First-principles data

Within PBEsol on r2SCAN geometries, one impact of a neutral 25 eV Ar atom on clean Si(100)-p(2×2) asymmetric-dimer surface after addition of 13.5 F/nm² (incident along the normal, on a line that passes 0.72 Å from F 1.0 Å above the top and 1.81 Å from Si 0.2 Å below the top, slab at 0 K) (remark: not checked against measurements; one trajectory, not a mean) is found to have a permanent energy change of the relaxed substrate and any sputtered or scattered species at rest, referenced to the unbombarded substrate and free projectile of 2.48 eV.